Crystal & Case & Method & Remark & Result \\
\hline
indium vacancy with 3 incorporated hydrogen atoms near the interface of amorphous Al2O3 on amorphous In3GaZn2O8 & 2.3 Å into the amorphous In3GaZn2O8 from interface 1 & r2SCAN & one site in one model; the glass itself may hold the carrier; the same calculation in HSE06 missed its lab check & +3/+2 trap level above the valence band edge of amorphous In3GaZn2O8 0.00 eV; +2/0 trap level above the valence band edge of amorphous In3GaZn2O8 0.22 eV \\
interstitial O near the a-HfO2/a-In3GaZn2O8 interface & 1.8 Å into the amorphous In3GaZn2O8 from interface 1, bonded to 1 Hf + 1 In + 1 O at charge +2, bonded to 2 Hf + 1 Zn at charge -2 & HSE06 & one site in one model; one charge is only metastable; the glass itself may hold the carrier; its depth differs with its charge; this method missed its lab check & +2/+1 trap level above the valence band edge of amorphous In3GaZn2O8 -0.46 eV; EC − Et (+2/+1, a-In3GaZn2O8) 2.73 eV; +2/+1 trap level above the valence band edge of amorphous HfO2 -0.12 eV; EC − Et (+2/+1, a-HfO2) 5.67 eV \\